Calculated properties

optB88-vdW//rev-vdW-DF2 run on Co/Si-terminated CoSi2(110) with adsorbed CH2 (remark: the same calculation in rev-vdW-DF2 missed its lab check) finished: formation energy (against CH4(g) and H2(g)) = 0.35 eV
r²SCAN run on cubic cadmium telluride, P incorporated on the Te sublattice (PTe), charge -1, Td symmetry, atom: the defect's P, with 4 Cd as neighbours finished: single-atom (Einstein) wavenumber (stiffest axis, with all other atoms held) = 287 cm-1, single-atom (Einstein) wavenumber (middle axis, with all other atoms held) = 287 cm-1, single-atom (Einstein) wavenumber (softest axis, with all other atoms held) = 286 cm-1
RPBE run on cluster of 3 Mg atoms on the bare TaC(100) surface, lowest-energy structure found, unreacted with the surface (remark: the same calculation in r2SCAN+rVV10 missed its lab check) finished: binding energy per atom against isolated adatoms (positive if bound) = 0.46 eV, energy to detach one atom as an isolated adatom = 0.75 eV, energy per atom relative to the bulk metal = 0.21 eV, binding energy per atom against free atoms (positive if bound) = 1.12 eV
DD-r²SCAN run on β-Si3N4 [P63/m], Hf on Si's site next to a vacancy of N, in its lowest form at each charge (remark: not checked against measurements) finished: transition level above valence band (+1/0) = 2.66 eV, pressure coefficient of the transition level's height above the valence band (+1/0) = 9 meV/GPa, pressure coefficient of the transition level's depth below the conduction band (+1/0) = 5 meV/GPa
binary-encounter-Bethe (BEB) theory on G0W0 levels//ωB97X-D3(BJ) run on gaseous GeH2Et2, name: diethylgermane (remark: not checked against measurements) finished: total electron-impact ionization cross section at 12 eV = 0.472 Å², total electron-impact ionization cross section at 15 eV = 2.31 Å², total electron-impact ionization cross section at 20 eV = 6.33 Å², total electron-impact ionization cross section at 30 eV = 12.0 Å², total electron-impact ionization cross section at 50 eV = 16.1 Å², total electron-impact ionization cross section at 70 eV = 16.7 Å²
HSE run on vacant O site near the interface of SiO2 on the (001) surface of Si0.75Ge0.25 strained to Si, 2.0 Å into the amorphous SiO2 from interface 1, total charge 0, reaction: Si-Si + HCl → Si-Cl + H-Si (remark: one path at one site in one model; may include a change elsewhere in the stack; not checked against measurements) finished: forward barrier = 1.06 eV, reverse barrier = 2.42 eV, reaction energy (final less initial state) = -1.36 eV
PBEsol ΔSCF on HSE06 geometries run on amorphous Al2O3 capped with amorphous HfO2, O atom (bonded to 3 Al at 1.76 to 1.89 Å; 2.3 Å from the defect's centre; 1.9 Å into the amorphous Al2O3 from the interface) at an O vacancy (charge 0; 0.1 Å into the amorphous Al2O3 from the interface) in a stack (remark: atoms' shifts narrowly missed their lab check; one small model of the interface; a lower structure may be missing) finished: core-level O 1s binding-energy shift (relative to the mean line inside the amorphous Al2O3 without the defect) = -0.18 eV, initial-state part of the O 1s shift (relative to the mean line inside the amorphous Al2O3 without the defect) = -0.06 eV, final-state (screening) part of the O 1s shift (relative to the mean line inside the amorphous Al2O3 without the defect) = -0.12 eV
ωB97X-D3(BJ) run on transition state of the gas-phase oxidative addition Ir(acac)(cod) + N2H4 → Ir(acac)(NH2)2(cod), singlet path; acac: acetylacetonate, cod: 1,5-cyclooctadiene (remark: spin-contaminated) finished: N-N distance (breaking bond) = 2.00 Å, N-N Mayer bond order (breaking bond) = 0.56, Ir-N distance (shorter forming bond) = 1.98 Å, Ir-N Mayer bond order (shorter forming bond) = 0.82, Ir-N distance (longer forming bond) = 2.19 Å, Ir-N Mayer bond order (longer forming bond) = 0.56
ωB97X-D3(BJ) run on BBrI2 + HI → BI3 + HBr protolysis transition state in the gas phase, reaction path with spin multiplicity 1 finished: H-Br distance (forming bond) = 1.71 Å, H-Br Mayer bond order (forming bond) = 0.44
rev-vdW-DF2 run on atomic H on the ferromagnetic Ni(100) surface, 1.8 H atoms/nm², most stable site (remark: this method missed its lab check on pure metals) finished: adsorption energy (H taken from gaseous ½ H2, negative if exothermic) = -0.49 eV
harmonic transition-state theory on optB88-vdW//rev-vdW-DF2 run on reaction Ir(MeCp)(cod)* → Ir(cyclo[C(CH2)CHCHCHCH])(cod)* + H* on Ir(211) precovered with 7.7 CO per nm², 1.82 nm² cell, cod: 1,5-cyclooctadiene (remark: the same calculation in rev-vdW-DF2 missed its lab check on clean surfaces' barriers; any barrier to entering the layer is left out; may be too fast, as any rise to the separated fragments isn't counted) finished: log10 of the reaction probability per collision from the gas (300 °C, if the layer doesn't block it) = 0.0
rev-vdW-DF2 run on cluster of 6 Bi atoms on adsorbate-free Si(100) in the p(2×2) buckled-dimer reconstruction, unreacted with the surface (remark: the same calculation in r2SCAN+rVV10 missed its lab check) finished: energy of the heaped or upright form less the flat-lying form = 0.61 eV
r²SCAN-D4//ωB97X-D3(BJ) run on intermediate along the protonolysis pathway Ta(NH2)Br4(g) + NH3(g) → Ta(NH2)2Br3(g) + HBr(g), singlet electronic state, H still bonded to N and Ta newly bonded to N, no other reacting bonds present (remark: not checked against measurements) finished: enthalpy at 298 K relative to the separated reactants = 3.3 kJ/mol
PBEsol on HSE06 geometries run on bixbyite In2O3 [Ia-3], W on In's site next to a vacancy of In, charge +1, spin 1/2, on the In site with 6 O at a mean 2.18 Å and the In site with 6 O at a mean 2.19 Å, about C1 symmetry, nucleus: In with 6 O at 2.10 to 2.27 Å, 2.22 Å from the atom with the most spin (remark: this charge is never the stable one; the isotropic part lacks core polarization) finished: isotropic ¹¹⁵In hyperfine coupling a = -93.8 MHz, axial ¹¹⁵In hyperfine coupling b (A∥ = a + 2b) = -2.37 MHz
ωB97X-D3(BJ) run on the reactant complex of the gas-phase ligand exchange MoO2F2 + Al(N(CH3)2)3 → MoO2(N(CH3)2)F + Al(N(CH3)2)2F, singlet finished: Al-F distance (bond that the reaction forms) = 4.18 Å, Al-F Mayer bond order (bond that the reaction forms) = 0.00
PBEsol ΔSCF on r²SCAN+rVV10 geometries run on bare TiN(100), C atom (bonded to 3 H and Si) of intact adsorbed SiMeCl3, coverage 0.86 per nm² (remark: not checked against measurements; at best metastable, as a reacted form is lower) finished: core-level C 1s binding-energy shift (relative to C bonded to 3 H and Si in gaseous SiMeCl3, after adding the adsorbate-free surface's work function) = -3.04 eV
RPBE on r²SCAN geometries run on amorphous Ru46W28N26 with one Ru atom replaced by Sb, sample mean, one value per site (remark: not checked against measurements; a learned potential made the glass; only 1 site gave a value; sites were chosen for an easy hop of the host's atom) finished: binding energy to a neighbouring Ru vacancy (positive if they attract) = 0.42 eV
r²SCAN on r²SCAN+rVV10 geometries run on adsorbate-free Ru (0001) facet, surface Ru atom (bonded to 9 Ru, and to N and Hf of the adsorbate; 0.2 Å above the adsorbate-free surface's top heavy atom; one of 2 alike) beside intact adsorbed Hf(NEt2)4, adsorbed at an areal density of 0.63/nm² finished: Bader charge of Ru (ground state) = -0.07 e, Bader charge of Ru (with the core hole, counting its charge) = -0.31 e
LAK ΔSCF on r²SCAN geometries run on a-In–Ga–Zn–O with cation ratio In:Ga:Zn = 3:1:2, In atom (with a share of the trapped electrons; neighbours O at 2.12, 2.13, 2.14 and 2.29 Å; nearest metal Ga at 2.64 Å; 1.69 Å from the defect) at an O vacancy (charge 0; the missing O was bonded to 2 In, 1 Ga and 1 Zn; nearest metals In at 1.7 Å, Ga at 1.8 Å, In at 2.7 Å, Zn at 2.7 Å and Ga at 3.6 Å) (remark: not checked against measurements; a learned potential made the glass) finished: core-level In 3d binding-energy shift (relative to its element's mean in the defect-free film) = -0.66 eV
r²SCAN+rVV10 on rescaled r²SCAN geometries run on TiSi2 [Fddd], interstitial S, S takes a site of Si and pushes that atom out, under 1 bar each of H2S and H2, if no compound forms (remark: not checked against measurements; the lowest interstitial has a host atom off its site, which may take a high barrier to reach) finished: log10 of the solubility in S atoms per host atom (800 °C) = -12.6
TASK on r²SCAN geometries run on heavily C-doped InN (P6₃mc) at a doping level of 4.5×10²⁰ cm⁻³ (1.39% of In replaced), neutral dopants in periodic images, cell of undoped host at r2SCAN, Cs, no SOC (remark: the same calculation in HSE06 missed its lab check) finished: computed change in the band gap on doping (between the host-like band edges) = -0.012 eV
r²SCAN+rVV10//rev-vdW-DF2 run on solid Fe(C8H12ISi)2 (C8H12ISi has SMILES C[Si](C)(C)[c-]1ccc(I)c1), molecular crystal, space group P21/c, 4 formula units per primitive cell (remark: the same calculation in rev-vdW-DF2 missed its lab check on differences between like compounds) finished: static sublimation energy (no vibrations) = 126.7 kJ/mol, sublimation enthalpy at 298 K (estimated as the static energy minus 2RT) = 121.8 kJ/mol
r²SCAN run on a-InGaZnO4 model prepared by cooling at 3 K/ps, H atom (neighbours Zn at 1.66 Å (which has 3 O), In at 2.12 Å (4 O); nearest O at 2.50 and 2.57 Å) at an O vacancy holding one H (charge -1; as H on metal; the missing O was bonded to 2 In and 2 Zn; nearest metals In at 1.7 Å, Zn at 1.9 Å, In at 2.1 Å, Zn at 2.4 Å and Ga at 3.4 Å) (remark: such values missed their lab check, which had only other elements; a learned potential made the glass; it may ionize in a larger cell; metals trap two of the electrons, and in HSE06 such forms are almost never as stable as charge +1) finished: quadrupole coupling C_Q of ²H = 0.056 MHz, field-gradient asymmetry η = 0.11
CCSD(T)//ωB97X-D3(BJ) run on F atom loss from gaseous TaF5(OH2) to form TaF4(OH2) (remark: not checked against measurements) finished: bond dissociation energy at 0 K = 6.29 eV
HISS run on a Ga dangling bond (backed by three N) near the interface of Al2O3 on Al0.25Ga0.75N(0001), 0.9 Å into the Al0.25Ga0.75N from interface 1, the Ga face, (0001), of Al0.25Ga0.75N against Al2O3, total charge 0, reaction: among the atoms of Ga-F + H2O, a step that breaks Ga-F, O-Al, Al-F and O-H and forms O-H, Al-O and Al-F (remark: one path at one site in one model; not checked against measurements) finished: energy of the final state relative to the neutral passivated site alone and H2O in the gas = 0.37 eV
r²SCAN-D4/SMD//B3LYP-D4 run on aqueous cleavage of the Ge-Si bond of Ge(OH)2-Si on an edge of a ten-atom cage cut from silicon and capped with H, as on a (100) face, with Si elsewhere (a cluster model of SiGe) by HF2⁻, with 3 extra explicit water molecules and 1 M etchant, via an associative route (remark: this method missed its lab check; the change with temperature is unreliable; ωB97M-V's barriers for Ge and SiGe are far above those from measured etch rates) finished: log10 of the Eyring rate per bond in s⁻¹ (80 °C, 1 mol/L of etchant) = -3.5
HSE06 (relaxed in HSE06) run on interstitial O in amorphous In-Ga-Zn oxide (In:Ga:Zn = 1:4:1), at a site where it rests at charge 0 as a peroxide ion, with O bonded to Ga at 1.94 Å, In at 2.22 Å, and O bonded to Ga at 1.93 Å, Ga at 2.27 Å, Fermi level at the conduction band minimum, against ½O2 (remark: a learned potential made the glass; not checked against measurements, and a related check on crystals missed; one site in one model; a lower form of another sort isn't counted) finished: formation energy (charge -1) = -0.16 eV
r²SCAN-D4/SMD//B3LYP-D4 run on reaction SiF3-SiH2OH + H2O (Si-Si cleavage, aqueous, Si cluster model), associative route in pure H₂O, 3 explicit waters in addition to the reactants (remark: this method missed its lab check; the change with temperature is unreliable) finished: log10 of the Eyring rate per bond in s⁻¹ (80 °C, in pure water) = -1.6, log10 of the Eyring rate per bond in s⁻¹ (160 °C, in pure water) = -0.4
r²SCAN run on HZO (HfZrO4) [Cmmm, no. 65], Ag incorporated on the Zr sublattice (AgZr) finished: Bader charge of the Ag atom (defect charge +1) = 1.60 e, Bader charge of the Ag atom (defect charge 0) = 1.47 e, Bader charge of the Ag atom (defect charge -1) = 1.31 e, Bader charge of the Ag atom (defect charge -2) = 1.09 e, Bader charge of the Ag atom (defect charge -3) = 0.71 e
HSE06-D3(BJ)//r²SCAN+rVV10 with a ωB97M-V cluster correction run on α-cristobalite SiO2(101) slab terminated by 4.9 single Si–OH groups per nm² of surface, etch step (*O)SiF2(CH3) + HF(g) → *OH + SiF3(CH3)(g) (HF breaking the last Si-O back bond), 1.63 nm² supercell (remark: r2SCAN+rVV10 missed its lab check on barriers) finished: activation barrier (from the adsorbed state) = 1.28 eV, transition-state energy (relative to the separated reactants) = 0.73 eV, reverse barrier (from the adsorbed products) = 1.07 eV
r²SCAN+rVV10 run on α-In2Se3-type monolayer of AlInSe3 (Se-Al-Se-In-Se from the bottom), polar form with its fourfold metal at the bottom, uniform polarization reversal at fixed lattice, starting from fourfold metal below and sixfold above, s = path length over all atoms (remark: not checked against measurements) finished: energy relative to the start at s = 0.35 Å = 9.8 meV per 5-atom cell, energy relative to the start at s = 0.71 Å = 34.3 meV per 5-atom cell, energy relative to the start at s = 1.07 Å = 67.1 meV per 5-atom cell, energy relative to the start at s = 1.43 Å = 102.5 meV per 5-atom cell, energy relative to the start at s = 1.8 Å = 137.3 meV per 5-atom cell, energy relative to the start at s = 2.16 Å = 172.8 meV per 5-atom cell
LC-ωPBE-D3(BJ)/SMD//B3LYP-D4 run on the aqueous cleavage of the Si-Si bond of Si(NH2)3-SiH3 (a cluster model of silicon-rich nitride) by HF2⁻, 3 further explicit waters, etchant at 1 mol/L, associative path (remark: this method missed its lab check) finished: Gibbs energy of the third intermediate relative to the separated reactants (with the bond broken and a new group on the center, 25 °C) = -15.7 kJ/mol, Gibbs energy of the fourth transition state relative to the separated reactants (H transfer, 25 °C) = 6.9 kJ/mol, Gibbs energy of the product complex relative to the separated reactants (25 °C) = -121.0 kJ/mol